At the vdW-DF-cx level, rhombohedral K-Bi-Pb compound K2Bi3Pb (space group R-3m, No. 166) (remark: doubtful: the k-mesh, or the interpolation on it, may be too coarse) shows a density of states within about 0.4 eV of the Fermi energy of 0.379 states/eV per atom. At the DFT (PBEsol) level, Zn substituting for Cd in Cs4CdAsP (space group R3m) (1 in 4) shows a unit cell dimension a of 6.165 Å, a unit cell dimension c of 28.13 Å, a mean distance between the dopant and its 2 nearest neighbours of 2.255 Å and a change in cell volume per atom of -1.263 %.